Crystal, Space group, System, Method, Remark, Result
monoclinic Hf₂PtSe₃Te₃, Cm, "uniaxially strained by -3% along [010], zero transverse strain", HSE06+D3(BJ), -, calculated band gap 0.6 eV
monoclinic ordered Sn₀.₅Ge₀.₅O, Pc, -, r2SCAN+rVV10, -, mean bond length at the Ge site for 3-fold coordination 1.915 Å; mean bond length at the Sn site for 3-fold coordination 2.136 Å
orthorhombic BaSrCaAs₂, Cmc2₁, -, PET-OMAD-S (machine-learned potential), -, formation enthalpy -1.1 eV per atom
orthorhombic InGa₃Al₂Sb₆, C222, -, PET-OMAD-S+D3(BJ) (machine-learned potential), -, GH 25.82 GPa; isotropic Young's modulus in the Voigt–Reuss–Hill (VRH) scheme 66.47 GPa; Poisson's ratio (Voigt–Reuss–Hill average) 0.287; calculated Vickers hardness (empirical relation) 3.899 GPa; polycrystalline longitudinal sound velocity 4.017 km/s; polycrystalline transverse sound velocity 2.196 km/s
Ba3Sn2O7, Cmmm, -, r2SCAN+D3(BJ), -, calculated band gap 2.5 eV
CaSn2, P-3m1, "+4.5% uniaxial strain along [11-20], other dimensions held", LDA, -, "uniaxial stress (+ tensile, − compressive) 3.016 GPa"
tetragonal ZrTiPd₂Si₄, P4mm, -, HSE06, -, formation enthalpy -0.6 eV per atom
tetragonal Cu₃BiS₄, I4̄2m, -, HSE06, -, calculated band gap 0.0 eV
tetragonal ordered Mg₀.₄Zn₀.₆Te, I4̄m2, [110] axis strained uniaxially by +1.5%, r2SCAN, -, "total energy per atom referenced to zero strain 0.727 meV/atom; uniaxial stress (+ tensile, − compressive) 0.516 GPa"
triclinic PdPt₇In₄, P1̄, -, SevenNet-0 (machine-learned potential), -, mean atomic volume 17 Å³/atom
cubic Ca₂ZrFeO₆, Fm3̄m, in the unit cell of Ba₂ZrFeO₆, r2SCAN, -, net magnetization 0.4 μ_B/atom
L12 Ni3Ge, Pm-3m, "+1.6% uniaxial strain along [111], other dimensions held", r2SCAN-L, -, "density of states within about 0.2 eV of the Fermi energy 0.630 states/eV per atom; mean carrier speed at the Fermi energy 1.414 10⁵ m/s; total energy per atom referenced to zero strain 2.825 meV/atom; uniaxial stress (+ tensile, − compressive) 5.156 GPa"
rhombohedral MgCaSe₂, R3m, -, PBEsol, -, birefringence Δn (ne − no) -0.031
triclinic ordered P₂Se₀.₅S₀.₅, P1̄, -, rVV10, -, bulk elastic modulus 28 GPa
Zn6SeTe5, R3, -, PBEsol, -, lowest zone-centre optic mode frequency (negative when imaginary) 41.02 1/cm
TaRh2Al, P4/mmm, on the lattice of WRh2Al, r2SCAN, without LO-TO splitting, highest-frequency Γ mode without LO–TO splitting 359 1/cm